Calculated properties

aqueous SiH2(OH)-SnH3 + HF2⁻ reaction (Si–Sn cleavage, SiGeSn cluster model), explicit solvation by 3 further H2O, 1 mol dm⁻³ etchant, by an associative mechanism
functional: ωB97M-V/SMD//B3LYP-D4
remark: this method missed its lab check
Gibbs free energy change from the isolated reactants to the fifth transition state, which involves 2 hydrogen transfers, at 25 °C: 6.3 kJ/mol
Gibbs free energy change from the separated reactants to the product complex at 25 °C: -92.9 kJ/mol

hydrolysis of the Ge–O bond of Ge(OH)F2-OSiH3 (a cluster model of SiGe oxide) in aqueous solution, associative mechanism, in pure water, 3 extra water molecules treated explicitly
functional: PBE0-D3(BJ)/SMD//B3LYP-D4
remark: this method missed its lab check
free energy of TS5 (Ge-O bond breaking) at 25 °C with respect to the separated reactants: 19.8 kJ/mol
Gibbs free energy change from the separated reactants to the product complex at 25 °C: -1.8 kJ/mol

the aqueous cleavage of the Si-N bond of Si(NH2)3-N(SiH3)2 (a cluster model of silicon nitride) by HF with H3PO4, 3 further explicit waters, etchant at 1 mol/L, its parts already together, associative path
functional: PBE0-D3(BJ)/SMD//B3LYP-D4
remark: this method missed its lab check; no saddle was found, so a constrained structure stands in for it
Gibbs energy of the fifth transition state relative to the separated reactants (Si-O forms, 25 °C): -44.3 kJ/mol